Calculated properties

short-circuited W(110)/Hf₀.₅Zr₀.₅O₂(001)/W(110) capacitor with a polar Pca2_1 film, 8 cation planes thick, ordered alloy, bcc W strained to fit the film, abrupt single-domain model, polarization counted from cubic fluorite, with W in place of all the outermost cations and 1 O added for each outermost cation at its top interface, polarized away from the top interface / TASK on r²SCAN+rVV10 geometries (remark: not checked against measurements; the film became distorted at an interface) / ΔΦBn (top interface, vs. stoichiometric interface) 0.80 eV
a shorted capacitor of tetragonal (P4mm) BaTiO3 (001) between SrO-ended SrRuO3(001) electrodes, 17 cation planes thick, ending in TiO2, cubic perovskite SrRuO3 strained to fit the film, abrupt single-domain model, with Zr in place of all the outermost cations at its top interface, polarized away from the top interface / PBEsol on r²SCAN+rVV10 geometries (remark: not checked against measurements; a band edge is near the Fermi level in r2SCAN+rVV10, so carriers may spill into the film) / ΔΦBn (top interface, vs. stoichiometric interface) -0.21 eV
a shorted capacitor of polar (Pca21) Hf0.5Zr0.5O2 (001) between Ti-ended TiN(111) electrodes, 8 cation planes thick, ordered alloy, rock-salt TiN strained to fit the film, abrupt single-domain model, polarization counted from cubic fluorite, with 1 O removed for each outermost cation at its top interface, polarized toward the top interface / RPBE on r²SCAN+rVV10 geometries (remark: not checked against measurements; a band edge is near the Fermi level in r2SCAN+rVV10, so carriers may spill into the film; the reference film became distorted at an interface) / ΔΦBn (top interface, vs. stoichiometric interface) -0.31 eV
short-circuited Ru(0001)/Hf₀.₅Zr₀.₅O₂(111)/Ru(0001) capacitor with a polar Pca2_1 film, tFE = 6 cation layers, ordered cations, hcp-Ru strained to the FE lattice, abrupt monodomain model, P vs. cubic fluorite, 1/4 extra O per outermost cation at the FE/top electrode interface, P_down state / r²SCAN+rVV10 (remark: not checked against measurements) / ΔΦBn (top interface, vs. stoichiometric interface) 0.08 eV
wurtzite Al₀.₆₇Sc₀.₃₃N(0001) thin-film capacitor with its top and bottom Pt(111) electrodes shorted together, 8 cation planes thick, ordered alloy with zigzag chains of the rarer cation, fcc Pt strained to fit the film, abrupt single-domain model, with 1/3 N removed for each outermost cation at its top interface, polarized away from the top interface / r²SCAN+rVV10 (remark: not checked against measurements) / ΔΦBn (top interface, vs. stoichiometric interface) -0.24 eV
short-circuited Mo(110)/Hf₀.₅Zr₀.₅O₂(001)/Mo(110) capacitor with a polar Pca2_1 film, 8 cation planes thick, ordered alloy, bcc Mo strained to fit the film, abrupt single-domain model, polarization counted from cubic fluorite, with 1/2 O removed and 1/2 N added for each outermost cation at its top interface, polarized away from the top interface / PBEsol on r²SCAN+rVV10 geometries (remark: not checked against measurements) / ΔΦBn (top interface, vs. stoichiometric interface) -0.10 eV
short-circuited metal-ferroelectric-metal capacitor of P4mm PbTiO₃(001) with SrO-terminated SrRuO₃(001) as the metal, 17 cation planes thick, ending in TiO2, cubic perovskite SrRuO3 strained to fit the film, abrupt single-domain model, with Sn in place of all the outermost cations at its top interface, polarized toward the top interface / r²SCAN+rVV10 (remark: not checked against measurements; sensitive to spin; a band edge is near the Fermi level in r2SCAN+rVV10, so carriers may spill into the film; sensitive to spin in the reference capacitor; carriers spilled into the film in r2SCAN+rVV10, so barriers and fields reflect a pinned band edge, not the interface in the reference capacitor) / ΔΦBn (top interface, vs. stoichiometric interface) 0.05 eV
short-circuited Pt(001)/PbTiO₃(001)/Pt(001) capacitor with a tetragonal P4mm film, 17 cation planes thick, ending in PbO, fcc Pt strained to fit the film, single domain, with Ba in place of all the outermost cations at its top interface, polarized toward the top interface / PBEsol on r²SCAN+rVV10 geometries (remark: not checked against measurements; carriers spilled into the film in r2SCAN+rVV10, so barriers and fields reflect a pinned band edge, not the interface) / ΔΦBn (top interface, vs. stoichiometric interface) -0.86 eV
a shorted capacitor of wurtzite Al0.67Sc0.33N (0001) between Al(111) electrodes, 8 cation planes thick, ordered alloy with zigzag chains of the rarer cation, fcc Al strained to fit the film, abrupt single-domain model, with 1 N added for each outermost cation at its top interface, polarized away from the top interface / RPBE on r²SCAN+rVV10 geometries (remark: not checked against measurements; an electrode reconstructed; an electrode reconstructed in the reference capacitor) / ΔΦBn (top interface, vs. stoichiometric interface) 0.50 eV